| Formula | Space group | Functional | Remark | Result |
|---|---|---|---|---|
| HgReCl6 | P-31c | HSE06 | - | computed E_gap 2.46 eV |
| HgMnGeO4 | Pnma | r2SCAN+U+rVV10 | - | largest local moment 4.19 Bohr magnetons; magnetic polarization J 0.00 T; energetic preference for ferromagnetism over the lowest-lying alternative ordering -8.8 meV per magnetic atom |
| trititanium pentoxide | P2_1/c | r2SCAN+U | not an altermagnet | degree of spin polarisation of a current flowing in the best direction 0.00 %; maximum altermagnetic spin splitting 0.00 eV; mean altermagnetic band splitting 0.000 eV |
| Li11TiP5 | Cm | r2SCAN | - | net magnetization 0.00 μ_B/atom |
| K4AgCuSiF12 | Immm | r2SCAN+U+rVV10 | - | V/N 14.6 Å^3/atom |
| TiFeIr2 | Fm-3m | r2SCAN | - | D_calc 14.35 g/cm^3; cohesive energy (E_coh) 6.45 eV atom⁻¹; total density of states (TDOS) at EF 1.097 per eV per atom |
| AgNbO2(O2) | Pba2 | r2SCAN | - | computed E_gap 2.15 eV |
| CoRu (20-23) surface | P6_3/mmc | r2SCAN | - | γ_surf 2.50 J/m² |
| Cu2RuTe3 | R-3m | r2SCAN+rVV10 | - | formation energy per atom -0.03 eV atom⁻¹ |
| Au3AlO4 | Cccm | r2SCAN | - | net magnetization 0.00 μ_B/atom |
| ScTiPt2 | Cmcm | r2SCAN | - | D_calc 11.65 g/cm^3; decomposition energy ΔEd (compound minus competing phases) 19 meV atom⁻¹; cohesive energy (E_coh) 6.17 eV atom⁻¹; total density of states (TDOS) at EF 0.46 per eV per atom |
| Ca2PdZrO6 | R-3 | r2SCAN | - | D_calc 5.07 g/cm^3; decomposition energy ΔEd (compound minus competing phases) 41 meV atom⁻¹; cohesive energy (E_coh) 5.70 eV atom⁻¹ |
| Fe3Co4Al | R-3m | r2SCAN | - | net magnetization 1.87 μ_B/atom |
| Nb2W6Mn (0001) surface | P-3m1 | r2SCAN | - | γ_surf 3.27 J/m² |
| Gd3InO6 (11-23) surface | R-3 | r2SCAN | - | γ_surf 1.24 J/m² |
| Sc3GeSe2 | Immm | r2SCAN | - | formation energy per atom -1.60 eV atom⁻¹ |